| Compound | System | Method | Remark | Result |
|---|---|---|---|---|
| an O vacancy with added N near the interface of amorphous HfO2 on amorphous In3GaZn2O8 | 2.9 Å into the amorphous In3GaZn2O8 from interface 1 | TASK | one site in one model; the glass itself may hold the carrier; includes a wider rearrangement of the stack; its depth differs with its charge; the same calculation in HSE06 missed its lab check | transition level above valence band of amorphous In3GaZn2O8 (+4/+3) 0.01 eV |
| Al on In's site near the interface of amorphous Al2O3 on amorphous In3GaZn2O8 | 2.3 Å into the amorphous In3GaZn2O8 from interface 1 | TASK | one site in one model; one charge is only metastable; the glass itself may hold the carrier; involves a charge at which the stack's own anions bond to each other; the same calculation in HSE06 missed its lab check | transition level above valence band of amorphous In3GaZn2O8 (+2/+1) -0.21 eV; transition level above valence band of amorphous In3GaZn2O8 (+2/0) -0.17 eV |